Calculated properties

With HSE06, we obtain for BaSb2S4 (Cmcm) a computed energy gap of 0.6 eV.

Calculations on Pa4PuO10 (No. 166) with r²SCAN yield a magnetization M of 0.5 μB per atom.

Calculations on TlTaSBr4 (No. 5) with r2SCAN+rVV10 yield a principal component of the electric field gradient at the sulfur site of -2.10 ×10²¹ V/m², a quadrupole asymmetry parameter for sulfur of 0.66, a magnitude of e²qQ/h at the S site of 3.53 MHz and a max. NQR freq. (S) of 1.89 MHz.

With r²SCAN, we obtain for SrPdN (No. 131) a ΔHf of -0.6 eV/atom.

With r²SCAN, we obtain for Sc8CoZn3 (P63mc) a magnitude of e²qQ/h at the Zn site of 6.24 MHz and a max. NQR freq. (Zn) of 1.85 MHz.

Calculations on La2In3Ga (No. 25) with r²SCAN yield an average net Bader charge per La atom of 1.44 e, an average net Bader charge per In atom of -0.71 e and an average net Bader charge per Ga atom of -0.76 e.

Calculations on La5Ge2Si (No. 140) with r²SCAN yield a magnetization of 0.037 T and a spin polarisation P(EF) of 32 %.

With r²SCAN, we obtain for Ti6SnBi (Pm-3) a mean Ti spin moment together with the spin it induces in its surroundings of 1.03 μ_B.

With r²SCAN, we obtain for Zr2Co2Ga (No. 15) a magnetization M of 0.0 μB per atom.

Calculations on Mg3RhPt2 (No. 123) with r²SCAN yield a ΔHf of -0.8 eV/atom.

Calculations on La2Fe2O3S2 (I4/mmm) with HSE06 yield a computed energy gap of 3.0 eV.

With r2SCAN+rVV10, we obtain for Y6C2Bi3 (No. 139) an average volume of yttrium atoms by Bader partitioning of 17.0 Å^3, an average volume of carbon atoms by Bader partitioning of 21.0 Å^3 and an average volume of bismuth atoms by Bader partitioning of 47.9 Å^3.

With r2SCAN+rVV10, we obtain for C26H30N4O9 (No. 5) an average volume of carbon atoms by Bader partitioning of 9.3 Å^3, an average volume of hydrogen atoms by Bader partitioning of 5.9 Å^3, an average volume of oxygen atoms by Bader partitioning of 17.2 Å^3 and an average volume of nitrogen atoms by Bader partitioning of 9.2 Å^3.

Calculations on rubidium tetrafluoroaurate (No. 140) with r²SCAN yield a me* (∥ ab) of 8.8 m0 and an effective electron mass in the c direction of 3.2 m0.

With r²SCAN, we obtain for Y2Pt3GaAl4 (No. 115) an interband ε2 at 0.5 eV of 69, an interband ε2 at 0.75 eV of 47, an interband ε2 at 1 eV of 32, an interband ε2 at 1.25 eV of 19, an interband ε2 at 1.5 eV of 20 and an interband ε2 at 2 eV of 13.

Calculations on Sr2Ag3Zn5 (No. 115) with r²SCAN yield an optical dielectric constant (real part, 633 nm) of -19 and an imaginary permittivity ε″ at 633 nm of 13.

Calculations on W2Co3P (No. 194) with r²SCAN yield a C11 of 581 GPa, a C12 of 174 GPa, a C13 of 182 GPa, a C33 of 669 GPa and a C44 of 145 GPa.

With r²SCAN, we obtain for Zr6PdIn2 (No. 189) a ΔHf of -0.4 eV/atom.

With r2SCAN+rVV10, we obtain for KNdSiS4 (P21) a shear modulus μ of 16.3 GPa, a Young's modulus E of 40.8 GPa, a transverse contraction ratio of 0.25, a theoretical density of 3.23 g/cm³, an incompressibility K of 26.7 GPa and a universal elastic anisotropy (AU) of 0.74. Measurements on KNdSiS4 (monoclinic) find a density of 3.211 g/cm³ (single crystal, X-ray density).

With r2SCAN+U, we obtain for YAcCr2O8 (No. 22) an electron band mass of 4.80 m0.

With r2SCAN+rVV10, we obtain for CsGdZnPo3 (No. 63) an average net Bader charge per Cs atom of 0.76 e, an average net Bader charge per Gd atom of 1.69 e, an average net Bader charge per Zn atom of 0.41 e and an average net Bader charge per Po atom of -0.96 e.

Calculations on CaIn2Ga4 (No. 63) with r²SCAN yield an interband ε2 at 0.5 eV of 32, an interband ε2 at 0.75 eV of 16, an interband ε2 at 1 eV of 27, an interband ε2 at 1.25 eV of 39, an interband ε2 at 1.5 eV of 43 and an interband ε2 at 2 eV of 37.

With r²SCAN, we obtain for ScPd2Ag (No. 123) an optical dielectric constant (real part, 633 nm) of 7.7 and an imaginary permittivity ε″ at 633 nm of 32.

Calculations on RbLiTcCl6 (No. 163) with r2SCAN+rVV10 yield a ΔHf of -1.6 eV/atom.